We ran ωB97X-D3(BJ) on an intermediate of the gas-phase protolysis Pt(CH3)2(cod) + PH3 → Pt(CH3)(PH2)(cod) + CH4 (singlet, whose only reacting bonds are the old Pt-C and the new Pt-P; cod: 1,5-cyclooctadiene) and found that its Pt–C distance (bond broken in the reaction) is 2.15 Å, its bond order (Mayer) of the Pt–C bond broken on going from reactants to products is 0.81, its H–P distance (bond broken in the reaction) is 2.66 Å, its bond order (Mayer) of the H–P bond broken on going from reactants to products is 0.05, its Pt-P bond distance (bond that forms during the reaction) is 2.43 Å and its MBO of the Pt–P bond that forms in the reaction is 0.82. We ran ωB97X-D3(BJ) on an intermediate of the gas-phase protolysis PtH(CH3)(cod) + H2 → PtH2(cod) + CH4 (singlet, whose only reacting bonds are the old Pt-C and the new Pt-H; cod: 1,5-cyclooctadiene) and found that its Pt–C distance (bond broken in the reaction) is 2.16 Å, its bond order (Mayer) of the Pt–C bond broken on going from reactants to products is 0.77, its scissile H–H bond distance is 2.08 Å, its MBO(H–H), bond broken by the reaction is 0.04, its Pt-H bond distance (bond that forms during the reaction) is 1.62 Å and its MBO of the Pt–H bond that forms in the reaction is 0.76. We ran ωB97X-D3(BJ) on the transition state of the gas-phase ligand exchange Pt(MeCp)(CH3)3 + SiCl4 → Pt(MeCp)(CH3)2Cl + SiCl3CH3 (singlet reaction channel) and found that its length of the breaking Pt–C bond is 2.76 Å, its Mayer bond order of the breaking Pt–C bond is 0.19, its length of the breaking Si–Cl bond is 2.41 Å, its Mayer bond order of the breaking Si–Cl bond is 0.62, its forming Pt–Cl bond length is 3.03 Å and its MBO of the forming Pt–Cl bond is 0.34. We ran ωB97X-D3(BJ) on the transition state of the gas-phase ligand exchange PtH(MeCp)(CH3)2 + BH3 → PtH2(MeCp)(CH3) + BH2CH3 (singlet reaction channel) and found that its length of the breaking Pt–C bond is 2.09 Å, its Mayer bond order of the breaking Pt–C bond is 0.80, its length of the breaking B–H bond is 1.21 Å, its Mayer bond order of the breaking B–H bond is 0.86, its forming Pt–H bond length is 2.14 Å and its MBO of the forming Pt–H bond is 0.07. When the gas-phase protolysis Pt(MeCp)(CH3)3 + (CH3)2NNH2 → Pt(CH3N(CH3)NH)(MeCp)(CH3)2 + CH4 is calculated with ωB97X-D3(BJ), the reacting Pt-C bond length in reactant 1 is 2.05 Å, the Mayer bond order of the reacting Pt-C bond in the first reactant is 0.95, the first reactant's Hirshfeld charge on platinum is 0.49 e, the length of the hydrogen–nitrogen bond that reacts in the second reactant is 1.01 Å and the Mayer bond order of the reacting H-N bond in the second reactant is 0.99. When the gas-phase protolysis Pt(CH3)2(cod) + CH3CH(CH3)OH → Pt(CH3CH(CH3)O)(CH3)(cod) + CH4 (cod: 1,5-cyclooctadiene) is calculated with ωB97X-D3(BJ), the reacting Pt-C bond length in reactant 1 is 2.06 Å, the Mayer bond order of the reacting Pt-C bond in the first reactant is 0.93, the first reactant's Hirshfeld charge on platinum is 0.36 e, the length of the hydrogen–oxygen bond that reacts in the second reactant is 0.96 Å and the Mayer bond order of the reacting H-O bond in the second reactant is 0.98. When the gas-phase ligand exchange Pt(CH3)2(cod) + Al(C2H5)3 → Pt(C2H5)(CH3)(cod) + Al(C2H5)2(CH3) (cod: 1,5-cyclooctadiene) is calculated with ωB97X-D3(BJ), the reacting Pt-C bond length in reactant 1 is 2.06 Å, the Mayer bond order of the reacting Pt-C bond in the first reactant is 0.93, the first reactant's Hirshfeld charge on platinum is 0.36 e, the length of the aluminum–carbon bond that reacts in the second reactant is 1.96 Å, the Mayer bond order of the reacting Al-C bond in the second reactant is 1.03 and the Hirshfeld (stockholder) charge of aluminum in the second reactant is 0.57 e.